Simulation summary

When PdAg8 (space group I4/mmm) is calculated with r²SCAN+rVV10, the density of electronic states g(E) within roughly 0.4 eV on either side of the Fermi level is 0.215 states/eV per atom.
When a neutral strontium vacancy defect in tetragonal Sr₂PdNi₃Sn₄ (space group P-4m2) (vs. pure elements, 30 atoms/cell) is calculated with HSE06 (remark: doubtful: it includes the strain energy of another functional's geometry), the formation energy E_f is 3.42 eV.
When the (010) face of monoclinic InAlBSb₃ (space group Cm) (thickness t = 8.3 Å) is calculated with PBEsol, the surface energy γ is 0.51 J/m².
We ran HSE06 on orthorhombic Cs₂Pd₃S₄ (space group Fmmm) (remark: doubtful: it includes the strain energy of another functional's geometry) and found that its E_form is -0.94 eV per atom.
When orthorhombic Sc₇Ge₂Te₂ (space group Imm2) is calculated with BEEF-vdW, the density of electronic states g(E) within roughly 0.4 eV on either side of the Fermi level is 1.031 states/eV per atom.
When the (11-20) face of rhombohedral Zr₂GaN (space group R3m) (thickness t = 9.7 Å) is calculated with LDA, the density of electronic states g(E) within roughly 0.2 eV on either side of the Fermi level is 0.623 states/eV per atom.
When cubic Mg₆CrS₈ (space group Fm-3m) is calculated with PBEsol, the density of electronic states g(E) within roughly 0.4 eV on either side of the Fermi level is 0.462 states/eV per atom, the spin polarization ratio near the Fermi energy is 53.92 % and the largest atomic spin magnetic moment is 2.294 μB.
We ran r²SCAN on monoclinic CaPb₂SnTe₂S₂ (space group P2/m) and found that its Hill shear modulus is 28.48 GPa, its isotropic Young's modulus in the Voigt–Reuss–Hill (VRH) scheme is 71.45 GPa, its νH is 0.255, its aggregate compressional wave velocity VP is 3.738 km s⁻¹, its aggregate shear-wave velocity VS is 2.145 km s⁻¹ and its θD^el is 228.5 K.
When the (110) face of cubic CoPtZn₂ (space group Fm-3m) (thickness t = 8.3 Å) is calculated with HSE03, the calculated bandgap is 0.00 eV.
We ran revTPSS on the neutral molybdenum self-interstitial in trigonal NbMo₃S₂Se₆ (space group P3m1) (vs. pure elements, 36 atoms/cell) (remark: doubtful: it includes the strain energy of another functional's geometry) and found that its formation energy E_f is 1.41 eV.
We ran PBEsol+SOC on As substituting for Mg in MgAl2O4 (space group I41/amd) (1 in 4) and found that its net spin magnetic moment per cell is 0.999 μB, its largest atomic spin magnetic moment is 0.385 μB and its max. abs. orbital moment on a single atom is 0.018 μB.
We ran optB86b-vdW on monoclinic Ge₂Bi₂Se₅ (space group Cm) and found that its directional harmonic mean hole mass ⟨1/mh*⟩⁻¹ is 0.326 m0.
When monoclinic Sr₂Pb₄I₁₁Br (space group Pm) is calculated with PET-OMat-S (machine-learned potential) (remark: doubtful: it includes the strain energy of another functional's geometry), the E_form is -1.17 eV per atom.
When the (100) face of tetragonal YGeS (space group P4/nmm) (thickness t = 11.2 Å) is calculated with HSE06, the density of electronic states g(E) within roughly 0.2 eV on either side of the Fermi level is 0.248 states/eV per atom.
When a gold dopant on a molybdenum site in trigonal Mo₂C (space group P-31m) (substituted fraction x = 1/18) is calculated with PBEsol+DMFT, the largest lasting magnetic moment of any d shell in the paramagnetic regime is 0.111 μB and the largest instantaneous d-shell magnetic moment is 1.758 μB.
When triclinic ordered InSe₀.₇₅S₀.₂₅ (space group P1) is calculated with SevenNet-0+D3(BJ) (machine-learned potential) (remark: doubtful: it relaxed to a cell whose proportions differ from the given one's by over 8%), the B0 is 31 GPa.
When a neutral Ru-on-Ti antisite (site 3 of 3) in Ti5Ru2C3 (space group R-3m) (40-atom cell, from the pure elements) is calculated with PBEsol, the formation energy E_f is 1.44 eV.
When the (10-10) face of trigonal Sr₂YS₃ (space group P-3m1) (thickness t = 10.5 Å) is calculated with HISS, the density of electronic states g(E) within roughly 0.2 eV on either side of the Fermi level is 0.307 states/eV per atom.
We ran LDA on δ-Pd2Al3 (space group P-3m1) and found that its density of electronic states g(E) within roughly 0.4 eV on either side of the Fermi level is 0.239 states/eV per atom.
We ran r²SCAN+D3(BJ) on the (100) face of tetragonal KLi₂F₃ (space group I4/mmm) (thickness t = 5.6 Å) and found that its electron affinity χ is 0.57 eV.
We ran optPBE-vdW on the (001) face of orthorhombic Ti₅Ir₆Zn (space group Immm) (thickness t = 6.2 Å) and found that its density of electronic states g(E) within roughly 0.2 eV on either side of the Fermi level is 0.948 states/eV per atom.
We ran r²SCAN-L on a neutral Si-on-C antisite (site 6 of 7) in Si5C7 (space group Pmm2) (48-atom cell, Si-rich) (remark: doubtful: it includes the strain energy of another functional's geometry) and found that its formation energy E_f is 1.63 eV.
When hexagonal DyCd₂ (space group P6/mmm) is calculated with PBEsol+U+SOC, the net spin moment is 1.77 μB/atom.
When a neutral oxygen vacancy defect (site 3 of 4) in orthorhombic KB₂TaO₆ (space group Pmn2₁) (40-atom host supercell) is calculated with r²SCAN, the mean outward relaxation of the nearest neighbours around the defect is -0.193 Å and the largest host-atom relaxation distance is 0.954 Å.
When the (110) face of monoclinic Ba₂Hf₃O₈ (space group C2/m) (thickness t = 11.4 Å) is calculated with HSE06, the electron affinity χ is 1.05 eV.
We ran PBEsol on the (010) face of monoclinic SrTlO₂Br (space group P2₁/m) (thickness t = 8.7 Å) and found that its valence band maximum below the vacuum level is 5.54 eV.
We ran r²SCAN on a neutral palladium vacancy defect (next to 4 La and 8 Pd) in monoclinic LaPd₆Te₂ (space group Cm) (vs. pure elements, 36 atoms/cell) and found that its formation energy E_f is 1.22 eV.
When a 2D sheet of monoclinic CrPd₂O₆ (space group C2/m) (2-layer-thick film) is calculated with rVV10, the cleavage energy Ecl is 0.47 J/m².
When the (110) surface of IrRhZnAl (space group F-43m) (10.5 Å film) is calculated with OFR2, the electron work function is 4.77 eV.
When tetragonal Pd₂AgZn (space group P4/mmm) is calculated with PBEsol, the elastic constant C33 is 180.6 GPa, the elastic constant C44 is 88.01 GPa and the νH is 0.356.
When a (100) film of Pd2Au6Al (about 14 Å thick (on the ordered crystal's own axes), with Cu for the outermost Au) is calculated with vdW-DF3-opt2, the density of electronic states g(E) within roughly 0.2 eV on either side of the Fermi level is 0.335 states/eV per atom.
When the (010) face of monoclinic Sr₂ZnNBi (space group P2₁/m) (thickness t = 8.4 Å) is calculated with r²SCAN+D3(BJ)-ATM, the electron affinity χ is 2.74 eV.